TaCl₃Br (Immm, No. 71), neutral missing Br atom, 30-atom cell, from the pure elements | r2SCAN+D3(BJ)-ATM (remark: doubtful: it includes the strain energy of another functional's geometry) | E_form: 3.93 eV
LaRhGa₆ (P4/mmm, No. 123), neutral missing Ga atom (5-fold site), 32-atom cell, from the pure elements | PET-MAD-S 1.6 (machine-learned potential) | E_form: 0.83 eV
RuNiCu (P3m1), neutral Ni vacancy, 27-atom cell, from the pure elements | r2SCAN meta-GGA | E_form: 1.71 eV
Ga₂B₅P₆Sb (R3m, No. 160), neutral missing P atom (site 1 of 6), 42-atom cell, from the pure elements | r2SCAN meta-GGA (remark: doubtful: a label or description may not fit the structure that was computed) | E_form: 2.85 eV
La₆GeP₂Te₃ (P-1, No. 2), neutral missing La atom (next to 2 Ge, 1 P and 3 Te), 36-atom cell, from the pure elements | DFT-LDA | E_form: 4.40 eV
Ba3Cu2Si4 (C2/m), neutral Si interstitial, 27-atom cell, from the pure elements | MS1 (remark: doubtful: it includes the strain energy of another functional's geometry) | E_form: 1.03 eV
CoNi₆Ge₄ (P3m1, No. 156), neutral missing Ge atom (next to 10 Ni), 33-atom cell, from the pure elements | r2SCAN+rVV10 (remark: doubtful: it includes the strain energy of another functional's geometry) | E_form: 1.60 eV
RhPt₃Al₄ (R3, No. 146), neutral missing Al atom (next to 6 Al, 6 Pt and 1 Rh), 32-atom cell, from the pure elements | r2SCAN+SOC (remark: doubtful: it includes the strain energy of another functional's geometry) | E_form: 3.03 eV
HgZn₄S₂Te₃ (R3m, No. 160), neutral missing S atom (site 1 of 2), 40-atom cell, from the pure elements | rMS-RPBEl (remark: doubtful: it includes the strain energy of another functional's geometry) | E_form: 3.29 eV
WSe6ICl6 (P-1), neutral Cl-on-Se antisite (site 3 of 3), 28-atom cell, from the pure elements | rMS-RPBEl (remark: doubtful: it includes the strain energy of another functional's geometry) | E_form: -0.04 eV
Ni₂ZnAl₂ (P-3m1, No. 164), neutral missing Al atom, 30-atom cell, from the pure elements | AM05 (remark: doubtful: it includes the strain energy of another functional's geometry) | E_form: 3.49 eV
MoAl₁₂ (Im-3, No. 204), neutral native Al interstitial, 52-atom cell, Mo-rich | optB88-vdW (remark: doubtful: it includes the strain energy of another functional's geometry) | E_form: 2.24 eV
SnSiO₄ (Cmmm, No. 65), neutral interstitial H, 24-atom cell, from the pure elements | SevenNet-l3i5 (machine-learned potential) | E_form: 0.95 eV
Pt₃TeS₅, neutral missing Pt atom (next to 5 S and 1 Te) in a sheet, 27-atom cell, from the pure elements | DFT-LDA (remark: doubtful: it includes the strain energy of another functional's geometry) | E_form: 2.23 eV
Ta₄WC₂N₃ (P3m1, No. 156), neutral missing W atom, 40-atom cell, from the pure elements | HSE06 hybrid DFT (remark: doubtful: it includes the strain energy of another functional's geometry) | E_form: 6.09 eV
AuSnSb (F-43m, No. 216), neutral interstitial Cu, 24-atom cell, from the pure elements | HSE06 hybrid DFT (remark: doubtful: it includes the strain energy of another functional's geometry) | E_form: 0.78 eV
InGa7Se4S4 (Pm), neutral S vacancy (site 2 of 4), 32-atom cell, from the pure elements | optB88-vdW (remark: doubtful: it includes the strain energy of another functional's geometry) | E_form: 3.05 eV
HfZr4Ag (P4/mmm), neutral Hf vacancy, 24-atom cell, from the pure elements | r2SCAN+rVV10+SOC | E_form: 2.47 eV
Sb4Te2S (R-3m), neutral S vacancy, 28-atom cell, from the pure elements | MS0 (remark: doubtful: it includes the strain energy of another functional's geometry) | E_form: 1.73 eV
Y₄RuNi₃ (P4/mmm, No. 123), neutral missing Y atom (next to 4 Ni and 4 Ru), 32-atom cell, from the pure elements | HSE06 hybrid DFT (remark: doubtful: it includes the strain energy of another functional's geometry) | E_form: 4.04 eV
Cu5ZnO8 (F-43m), neutral O vacancy (next to 4 Cu), 28-atom cell, from the pure elements | DFT-LDA (remark: doubtful: it includes the strain energy of another functional's geometry) | E_form: 0.97 eV
In₆Al₂P₇Sb (R3m, No. 160), neutral missing In atom (site 6 of 6), 48-atom cell, from the pure elements | DFT (PBEsol) (remark: doubtful) | E_form: 3.69 eV
GaAl₂P₃ (P6₃mc, No. 186), neutral missing Ga atom, 36-atom cell, from the pure elements | r2SCAN meta-GGA | E_form: 4.97 eV
MgCd2S2Se (Cm), neutral Cd vacancy (site 4 of 4), 36-atom cell, from the pure elements | r2SCAN+D3(BJ) (remark: doubtful: it includes the strain energy of another functional's geometry) | E_form: 4.06 eV